DFT results

formula; case; theory; remark; result
initially bare Cu(110), after adsorbing 2.8 Cl per nm²; reaction Cl(g) → Cl(surface), 0.72 nm² cell; RPBE//r2SCAN+rVV10; r2SCAN+rVV10 missed its lab check; mean reaction energy (from zero up to this coverage) -3.13 eV
α-quartz SiO2(0001) with 9.7 geminal silanols per nm², after replacing 3.5 OH per nm² by F; reaction OH(surface) + HF(g) → F(surface) + H2O(g), 1.44 nm² surface cell; HSE06//r2SCAN+rVV10; not checked against measurements; "mean reaction energy (from zero up to this coverage) -0.21 eV; mean reaction energy (from 0.7 per nm² up to this coverage) -0.23 eV"
clean Al(110) surface after uptake of 13.3 O atoms/nm²; reaction 1/2 O2(g) → O(surface), 0.90 nm² surface cell; r2SCAN+rVV10; "this method missed its lab check; a rebuilt layer, which a real surface needn't reach"; "mean reaction energy (from zero up to this coverage) -4.93 eV; mean reaction energy (from 8.9 per nm² up to this coverage) -5.17 eV"
hydroxylated α-Al2O3(0001) (15.3 nm⁻² bridging OH) with 0.7 nm⁻² of the OH exchanged for Br; reaction OH(surface) + HBr(g) → Br(surface) + H2O(g), 1.37 nm² surface cell; HSE06//r2SCAN+rVV10; not checked against measurements; mean reaction energy (from zero up to this coverage) 0.29 eV
initially unpassivated, dimerized silicon (100) in the buckled p(2×2) structure, after adsorbing 8.5 hydrogen atoms per nm²; reaction 1/2 H2(g) → H(surface), 1.18 nm² surface cell; HSE06//r2SCAN+rVV10; "r2SCAN+rVV10 missed its lab check on metals; a rebuilt layer, which a real surface needn't reach"; "mean reaction energy (from zero up to this coverage) -0.88 eV; mean reaction energy (from 6.8 per nm² up to this coverage) -0.06 eV"
previously adsorbate-free (-111) face of monoclinic-phase HfO2 in which 0.8 oxygen atoms per nm² have been exchanged for sulfur; reaction O(surface) + 1/2 S2(g) → S(surface) + 1/2 O2(g), 1.31 nm² surface cell; RPBE//r2SCAN+rVV10; not checked against measurements; mean reaction energy (from zero up to this coverage) 1.34 eV
(0001) surface of AlN, three quarters of its topmost aluminum atoms capped by NH2 and the remainder by NH3, after exchanging 3.0 NH2 per square nanometer for chlorine; reaction NH2(surface) + 1/2 Cl2(g) → Cl(surface) + 1/2 N2(g) + H2(g), 1.00 nm² surface cell; rev-vdW-DF2//r2SCAN+rVV10; "not checked against measurements; the polar slab has an unscreened field"; mean reaction energy (from zero up to this coverage) -0.98 eV
initially bare Ru(0001), after adsorbing 5.3 S per nm²; reaction S(g) → S(surface), 0.76 nm² cell; RPBE//r2SCAN+rVV10; r2SCAN+rVV10 missed its lab check; mean reaction energy (from zero up to this coverage) -5.09 eV
initially bare Mo(110), after adsorbing 28.6 H per nm²; reaction 1/2 H2(g) → H(surface), 0.84 nm² cell; rev-vdW-DF2//r2SCAN+rVV10; "r2SCAN+rVV10 missed its lab check; a rebuilt layer, which a real surface needn't reach"; "mean reaction energy (from zero up to this coverage) -0.29 eV; mean reaction energy (from 21.5 per nm² up to this coverage) 0.23 eV"
rearranged bare (0001) surface of β-Si3N4 after fluorine replaces 0.7 nitrogen atoms per square nanometer in a ratio of 3 F to one N; reaction N(surface) + 3/2 F2(g) → 3 F(surface) + 1/2 N2(g), 1.50 nm² surface cell; RPBE//r2SCAN+rVV10; "not checked against measurements; a rebuilt layer, which a real surface needn't reach; its edge-sharing tetrahedra may be unusually reactive"; mean reaction energy (from zero up to this coverage) -14.33 eV
hydroxylated bixbyite In2O3(111) surface bearing 3.4 bridging OH/nm², after 1.1 OH/nm² were substituted by F; reaction OH(surface) + 1/2 F2(g) → F(surface) + 1/2 O2(g) + 1/2 H2(g), 1.78 nm² surface cell; HSE06//r2SCAN+rVV10; not checked against measurements; mean reaction energy (from zero up to this coverage) -0.72 eV
F/TiN(100) with 1.4 F atoms nm⁻² adsorbed on the originally clean surface; reaction 1/2 F2(g) → F(surface), 0.71 nm² surface cell; RPBE//r2SCAN+rVV10; not checked against measurements; mean reaction energy (from zero up to this coverage) -4.14 eV
anatase TiO2(101) after O-to-F exchange of 2.6 O atoms/nm² (2 F per O removed), starting from the clean surface; reaction O(surface) + F2(g) → 2 F(surface) + 1/2 O2(g), 1.16 nm² surface cell; r2SCAN+rVV10; not checked against measurements; mean reaction energy (from zero up to this coverage) -4.69 eV